Computed values

formula	space group	system	method	remark	result
polar orthorhombic hafnium(IV) oxide	#29	carbon replacing oxygen (C_{O}), O site, CN = 4 (Hf), d_avg = 2.18 Å, M = 0 μB (q = +6), 1 μB (q = +5), metastable at q = +6	DD-r2SCAN	it has rearranged away from the named sites; one charge is never the lowest (negative U); an unsure charge correction; a lower structure may be missing; such barriers missed their lab check, and real ones can be far lower	classical barrier to hole trapping by the defect in charge state +5, from configuration-coordinate curves 0.00 eV; nonradiative hole capture barrier in the Marcus approximation, charge state +5 before capture 0.00 eV
amorphous In-Zn oxide (In:Zn = 1:5)	-	Zn atom (neighbours O at 1.95, 1.96, 1.99 and 2.05 Å; nearest metal Zn at 2.82 Å; 4.84 Å from the defect) at an O vacancy with one H 3.3 Å away (charge 0; as H on metal; the missing O was bonded to 4 Zn; the metals nearest to the vacant site are In at 1.8 Å, Zn at 2.0 Å, Zn at 2.1 Å, In at 2.5 Å and Zn at 3.4 Å)	HSE06 on r2SCAN geometries	not checked against measurements; a learned potential made the glass; it may ionize in a larger cell; the isotropic part lacks core polarization; this form is never the stable one in HSE06	contact hyperfine coupling to the Zn-67 nucleus 12.7 MHz; ⁶⁷Zn hyperfine coupling Axx (smallest-magnitude principal value) 11.9 MHz; principal value of A(⁶⁷Zn) with the second-largest magnitude 12.2 MHz; largest-magnitude ⁶⁷Zn A-tensor principal component 14.1 MHz
hydroxylated anatase TiO2 (001) facet with 4.7 singly coordinated OH groups per nm²	-	surface Ti atom (bonded to 5 O, and to Cl of the adsorbate; 1.6 Å below the adsorbate-free surface's top heavy atom; one of 3 alike) beside intact adsorbed ZrCl4, surface concentration Γ = 0.78 nm⁻²	r2SCAN ΔSCF on r2SCAN+rVV10 geometries	its lab check passed, but had no case like this; the real surface's full reconstruction is left out; less sure for a transition metal in a compound	initial-state Ti 2p3/2 chemical shift referenced to the substrate signal -0.14 eV
single W adatom at a square-microfacet (A-type) step on the Hf(0001) surface	-	-	r2SCAN+rVV10	this method missed its lab check on metal adatoms; the adatom is metastable, as it's lower once it enters or rearranges the surface; the program warned about an electronic state; the slab's magnetism may be an artefact	Ead at the lower side of the step edge (isolated-atom reference, negative = stable) -6.693 eV
α-quartz SiO2(0001) with 9.7 geminal silanols per nm²	-	band of the torsion of OH bonded to Si (one mode per cell) at the reacting site after the step O-H* + SiMe3(NMe2) → O-SiMe3* + HNMe2, 1.4 nm² cell	r2SCAN+rVV10	not checked against measurements; the product may have lower forms; less sure, as it couples to atoms that were held	per-cell infrared absorption intensity for light polarized normal to the surface 15 km/mol
the gas-phase ion-pair formation e⁻ + W(CO)5(thf) → W(CO)5⁻ + THF⁺ + e⁻	-	thf: tetrahydrofuran	PBE0-D3(BJ)//ωB97X-D3(BJ)	not checked against measurements	thermochemical threshold at 0 K 8.06 eV
alpha-aluminum(III) oxide	-	ruthenium replacing aluminum (Ru_{Al}), charge +1, spin 1, about C1 symmetry, nucleus: O with 3 Al at 1.85 to 2.00 Å and 1 Ru at 1.96 Å, 1.96 Å from the atom with the most spin	r2SCAN on HSE06 geometries	in a test radical the isotropic part was over 25% off the all-electron value	¹⁷O isotropic hyperfine coupling constant -6.39 MHz; ¹⁷O anisotropic HFCC A_aniso (A∥ = A_iso + 2A_aniso) -6.69 MHz
SiH3Cl(ads) → SiH2Cl(ads) + H(ads) on NbSi2(10-12) (Si termination, Si precoverage 13.7 nm⁻²)	-	1.53 nm² of surface per periodic cell	RPBE//rev-vdW-DF2	the layer has a lower arrangement that the search missed	ETS relative to the gas-phase reactant 0.81 eV
In and Gd co-doped wurtzite AlN (8.33% and 8.33% of cation sites, respectively)	-	zero stress, one Al40In4Gd4N48 special quasirandom structure (SQS)	r²SCAN	-	static dielectric constant perpendicular to c at fixed strain 8.94; c-axis static dielectric constant, strain-clamped 10.54
amorphous In-Ga-Zn oxide (In:Ga:Zn = 2:1:3)	-	O atom (bonded to 2 In, 1 Ga and 1 Zn; to 1 In, 1 Ga and 1 Zn without the defect; 2.88 Å from the defect) at interstitial H (charge -1; as a hydroxyl; nearest metals Zn at 2.5 Å, Zn at 2.6 Å, Zn at 2.6 Å, Ga at 2.7 Å and In at 2.7 Å)	r²SCAN	such values missed their lab check; a learned potential made the glass; it may ionize in a larger cell; metals trap two of the electrons, and in HSE06 such forms are almost never as stable as charge +1	NQCC C_Q for ¹⁷O -4.03 MHz; quadrupolar asymmetry 0.57
magnesium monoxide	-	lead replacing magnesium (Pb_{Mg}), charge state +2, free-carrier scattering neglected, defect concentration 1 × 10²⁰ cm⁻³	PBEsol (partly with r2SCAN force constants) + T-matrix and Boltzmann transport	the same calculation in r2SCAN missed its lab check on dopants that give free carriers; the defect's scattering is probably a little low	loss of lattice thermal conductivity (LTC) at room temperature 37 %; 300 K thermal resistivity rise due to defects 11 m K/kW
gas-phase dissociative ionization e⁻ + WO2(OtBu)2 → WO2(OtBu) + OtBu⁺ (rearranged) + 2 e⁻	-	-	B2GP-PLYP-D3(BJ)//ωB97X-D3(BJ)	not checked against measurements	thermochemical threshold at 0 K 10.84 eV
free-standing wurtzite (P6_3mc) ZnO(0001) slab with 7 cation layers	-	2×2 periodicity, ion pairs adsorbed at 2 per 36 Å², OH⁻ on the positive side and H⁺ on the negative side	r2SCAN+rVV10	not checked against measurements	mean Bader charge of the cations in cation layer 1 from the face the polarization points toward 1.29 e; mean Bader charge of the cations in cation layer 2 from the face the polarization points toward 1.27 e; mean Bader charge of the cations in cation layer 3 from the face the polarization points toward 1.27 e; mean Bader charge of the cations in cation layer 4 from the face the polarization points toward 1.27 e; mean Bader charge of the cations in cation layer 5 from the face the polarization points toward 1.27 e; mean Bader charge of the cations in cation layer 6 from the face the polarization points toward 1.27 e
rutile SnO2	P42/mnm	Mo on Sn's site, net spin 0 μB at charge +2 and 1 μB at charge +1	r²SCAN	such values missed their lab check	E(q = +2, Req of q = +1) − E(q = +2, Req of q = +2) 0.76 eV; SHR in charge state +2, from the geometry of charge state +1 17; ħω_eff, charge state q = +2, along the +2/+1 configuration coordinate 37 meV; E(q = +1, Req of q = +2) − E(q = +1, Req of q = +1) 0.78 eV; SHR in charge state +1, from the geometry of charge state +2 17; ħω_eff, charge state q = +1, along the +2/+1 configuration coordinate 37 meV
reaction Ir(MeCp)(chd)* → Ir(MeCp)* + chd* on Ir(111) precovered with 5.6 CO per nm²	-	1.61 nm² cell, chd: 1,3-cyclohexadiene	RPBE//rev-vdW-DF2	includes a transfer of charge that depends on the cell, and is probably overstated; DFT didn't follow the whole path; the reactant is unbound in this method, so this means little	activation energy from the adsorbed reactant 1.90 eV
3C-carborundum	#216	platinum replacing silicon (Pt_{Si}), charge state +1, 1 unpaired electron, free-carrier scattering neglected, defect concentration 1 × 10²⁰ cm⁻³	r2SCAN + T-matrix and Boltzmann transport	this method missed its lab check on dopants that give free carriers; the defect's scattering is probably a little low; leaves out scattering by the defect's spin or reorientation; rough, as its electronic state depends on the k-points; sensitive to a small gap between the defect's levels	average defect scattering rate of 2 THz phonons from the force-constant difference alone 340 ns⁻¹; average defect scattering rate of 3 THz phonons from the force-constant difference alone 950 ns⁻¹; average defect scattering rate of 4 THz phonons from the force-constant difference alone 310 ns⁻¹; average defect scattering rate of 6 THz phonons from the force-constant difference alone 160 ns⁻¹; average defect scattering rate of 8 THz phonons from the force-constant difference alone 150 ns⁻¹; average defect scattering rate of 12 THz phonons from the force-constant difference alone 76 ns⁻¹
elemental ruthenium	#225	sheared along [110] on (001), cell otherwise free to relax	r²SCAN	past the first instability in r2SCAN	elastic strain energy per atom at a shear strain of 7% 52.8 meV atom⁻¹; elastic strain energy per atom at a shear strain of 10.5% 116.2 meV atom⁻¹; elastic strain energy per atom at a shear strain of 14% 198.9 meV atom⁻¹; elastic strain energy per atom at a shear strain of 17.5% 296.4 meV atom⁻¹; elastic strain energy per atom at a shear strain of 21% 403.3 meV atom⁻¹; elastic strain energy per atom at a shear strain of 24.5% 512.1 meV atom⁻¹
MoN	Pnma	P trapped at a vacancy of Mo, P next to 3 N	r2SCAN+rVV10 on rescaled r2SCAN geometries	not checked against measurements; the small cell strains the interstitial, raising its energy	interstitial P–vacancy binding energy without zero-point correction (positive = attractive) 2.12 eV; vacancy trap binding energy for the phosphorus interstitial (attraction positive, r2SCAN ZPVE included) 2.14 eV
fluorinated m-ZrO2(-111), F areal density 18.0 × 10¹⁴ cm⁻²	-	reaction Zr(dmae)* + F* + Hdmae(g) → Zr(dmae)2* + HF(g) (dmae = 2-dimethylaminoethoxide) at a top Zr atom (originally bonded to 6 F; already out on the surface, 6.4 Å from its lattice site), on a reconstructed surface, cell area 1.33 nm²	rev-vdW-DF2//r2SCAN+rVV10	not checked against measurements; includes a rearrangement of the surface; the surface has many rebuilt forms, and lower ones may exist; the surface is metastable, as it has a lower form	ligand-uptake reaction energy -0.64 eV
gas-phase ligand exchange between TaBr5 and TiCl4 to form TaBr4Cl and TiBrCl3	-	-	ωB97X-D3(BJ)	-	distance between the newly bonded Ta and Cl atoms in the first product 2.31 Å; Mayer bond order of the new Ta-Cl bond in the first product 1.17; Hirshfeld charge of Ta in the first product 0.50 e; d(Ti–Br) of the new bond in the second product 2.30 Å; Mayer's bond order for the new titanium-bromine bond in the second-listed product 1.21; Hirshfeld charge on Ti in the second product 0.39 e
gallium mononitride	-	manganese replacing gallium paired with sulfur replacing nitrogen (Mn_{Ga}–S_{N}), spin-5/2 center with charge 0, near-Cs symmetry	DD-PBE0 on HSE06 geometries	-	N↑ − N↓ summed over all Ga atoms 0.13 electrons; N↑ − N↓ summed over all Mn atoms 4.46 electrons; N↑ − N↓ summed over all N atoms 0.32 electrons; N↑ − N↓ summed over all S atoms 0.08 electrons
diamond (carbon)	-	molybdenum on a lattice site (Mo_{C}), q = +2, Mo relaxed off-site, no electron–phonon scattering, defect density 1e20 cm⁻³	PBEsol (partly with r2SCAN force constants) + T-matrix and Boltzmann transport	the same calculation in r2SCAN missed its lab check on dopants that give free carriers; from a small supercell, whose images affect the defect strongly	average defect scattering rate of 4 THz phonons from the force-constant difference alone 0.54 ns⁻¹; average defect scattering rate of 6 THz phonons from the force-constant difference alone 2.9 ns⁻¹; average defect scattering rate of 8 THz phonons from the force-constant difference alone 11 ns⁻¹; average defect scattering rate of 12 THz phonons from the force-constant difference alone 110 ns⁻¹; average defect scattering rate of 16 THz phonons from the force-constant difference alone 180 ns⁻¹; average defect scattering rate of 24 THz phonons from the force-constant difference alone 170 ns⁻¹
HCl-adsorbed β-Ga2O3(010) (rearranged, initially clean, 10.2 molecules/nm²)	-	removal of one surface atom as GaCl3(g), simulation cell with a 1.37 nm² cross-section parallel to the surface	r2SCAN+rVV10	not checked against measurements; a rebuilt layer, which a real surface needn't reach; an upper bound	energy required for removal at the least strongly held site found, any ligands being taken from the surface 1.28 eV
ordered AlSb0.125As0.875	#216	hydrogen replacing arsenic (H_{As}), ordered alloy, Wyckoff 24g, coordinated by 4 Al at an average 2.47 Å, chemical potentials set to the elemental phases (all Δμ = 0)	r2SCAN with HSE06 band edges	not checked against measurements	ΔHf (EF = E_VBM + Eg/2) 3.36 eV; thermodynamically stable charge state at EF = E_VBM + Eg/2 0.00 e